Calculated properties

rhombohedral antimony [R-3m], ε_[11-20] = +1%, uniaxial
functional: PBEsol
E(ε) − E(0): 0.542 meV atom⁻¹
uniaxial stress σ (positive in tension): 0.602 GPa

WMo3S5Se3 [Cm], +2.4% biaxial (100) strain at constant perpendicular cell length
functional: MACE-MPA-0+D3(BJ) (machine-learned potential)
E(ε) − E(0): 18.21 meV atom⁻¹
direction-averaged in-plane stress σ_ip (positive for tension): 6.062 GPa

Hf2NbVO8 [Cmm2], ε_[100] = -1%, uniaxial
functional: PET-OMat-S (machine-learned potential)
E(ε) − E(0): 1.525 meV atom⁻¹
uniaxial stress σ (positive in tension): -3.968 GPa

Mg10TlGa [C2], -1.5% isotropic strain within the (001) plane
functional: LAK
remark: doubtful
E(ε) − E(0): 2.231 meV atom⁻¹

titanium dioxide [Fd-3m], +0.75% isotropic strain within the (001) plane
functional: PBE
E(ε) − E(0): 0.520 meV atom⁻¹
direction-averaged in-plane stress σ_ip (positive for tension): 0.451 GPa

stannous sulfate, two-dimensional crystal, under an in-plane biaxial strain of +0.5%
functional: PET-OMat-S+D3(BJ) (machine-learned potential)
E(ε) − E(0): 0.071 meV atom⁻¹
mean normal membrane stress (tension positive): 0.068 N/m

rock-salt PbSe [Fm-3m], +0.8% uniaxial strain along [110]
functional: PET-MAD-S 1.6 (machine-learned potential)
E(ε) − E(0): 0.268 meV atom⁻¹
uniaxial stress σ (positive in tension): 0.345 GPa

CdZnSSe [P3m1], ε_[0001] = -1.2%, uniaxial
functional: PET-MAD-S 1.6 (machine-learned potential)
E(ε) − E(0): 0.923 meV atom⁻¹
uniaxial stress σ (positive in tension): -1.008 GPa